Computed values

Ga2InP3 (space group No. 36), (110) facet, 11.6 Å thick film
functional: DFT-r2SCAN
nearest-neighbor distance averaged over all atoms: 2.368 angstrom
film thickness (nucleus to nucleus): 11.25 angstrom
minimum interatomic distance: 2.288 angstrom

TiW (space group No. 65), (010) facet, 6.8 Å thick film
functional: DFT-PBE
nearest-neighbor distance averaged over all atoms: 2.702 angstrom
film thickness (nucleus to nucleus): 4.602 angstrom
minimum interatomic distance: 2.659 angstrom